DFT results

hybrid DFT (HSE06) run on Sc4AgCu2Al in R-3m, rhombohedral finished: density of states within about 0.4 eV of the Fermi level = 0.559 states/eV per atom